DFT results

Task: estimate the r²SCAN result for Sc2Zr5GeSe14 (space group P-1).
Answer: bulk modulus 33 GPa

Q: What does r²SCAN give for a (0 1 0)-oriented surface of Hf₃Co₂CuInSb₂ (space group Imm2) (treated as non-magnetic)?
A: The ionization energy is 4.09 eV.

Measurements on TaS2 (hexagonal) find a formation enthalpy of -354 kJ/mol (298 K).
Task: estimate the r2SCAN+rVV10 result for TaS2 (space group P-62c).
Answer: formation energy -1.20 eV/atom

Q: What does r²SCAN give for the neutral N vacancy (V_N) in Sc₄Ti₁₅WN₂₀ (space group P4/m)?
A: The change of the net moment by a vacancy is 0.00 μB.

Task: estimate the r²SCAN result for Pb₂Zr₄N₃ (space group P-3m1).
Answer: formation energy -1.32 eV/atom

Task: estimate the HSE06 result for TiO(SO₄)·H₂O (space group P2₁2₁2₁).
Answer: calculated least direct gap 4.21 eV

Q: What does r²SCAN give for the (001) surface of ScHf5Pd16Si7 (space group I4mm)?
A: The surface energy is 1.81 J/m2.

Q: What does r2SCAN+rVV10 give for Ta₅Mo₅S₂ (space group Immm)?
A: The net magnetic moment is 0.00 μB/atom.

Q: What does r2SCAN+rVV10 give for CsNi₆Ir₃In₈Sb₂ (space group R-3m)?
A: The formation energy is -0.18 eV/atom.

Q: What does r2SCAN+U give for molybdenum(VI) oxide-II?
A: The net magnetic moment is 0.00 μB/atom.

Task: estimate the HSE06 result for LuCoScSbI₂ (space group R3m).
Answer: calculated band gap 1.22 eV

Task: estimate the r²SCAN result for Na₂CuVSe₄ (space group C2).
Answer: electronic permittivity by r2SCAN 6.40

Task: estimate the r²SCAN result for KAsF6 (space group R-3m).
Answer: formation energy -2.64 eV/atom

Q: What does r2SCAN+rVV10 give for CaBiCoSc₂I₄ (space group R3m)?
A: The net magnetic moment is 0.00 μB/atom.

Q: What does HSE06 give for BeZnGe₂As₄ (space group I-42m)?
A: The calculated least direct gap is 0.77 eV.

Task: estimate the r²SCAN result for CoRuSi2 (space group P21).
Answer: shear modulus 121 GPa and Young's modulus 306 GPa

Q: What does r²SCAN give for LaPt₄Hg (space group P6₃mc)?
A: The density is 16.26 g/cm³, the energy above competing phases is 119 meV/atom, the cohesive energy is 5.26 eV/atom and the states at Fermi level is 0.82 per eV per atom.

Q: What does r2SCAN+rVV10 give for KTh2Ga2Sn2N2 (space group R-3m)?
A: The volume is 25.6 Å³/atom.

Task: estimate the r2SCAN+rVV10 result for K₆MgI₈ (space group Fm-3m).
Answer: formation energy -1.58 eV/atom

Q: What does DD-r2SCANH with spin-orbit coupling give for Rb₃Sc₂AlF₁₂ (space group P3₁)?
A: The calculated band gap is 12.71 eV.

Q: What does r²SCAN give for KNa₁₃Ra₇Ba₁₄Hg₇As₁₄S₁₄ (space group P3)?
A: The volume is 32.5 Å³/atom.

Task: estimate the HSE06 result for CoGa₅O₉ (space group C2/m).
Answer: calculated least direct gap 4.17 eV

Task: estimate the r2SCANh result for Ag8InAl6MoF32 (space group P-1).
Answer: volume 12.4 Å³/atom

Task: estimate the r2SCAN+rVV10 result for CdZnS2 (space group R32).
Answer: bulk modulus 55 GPa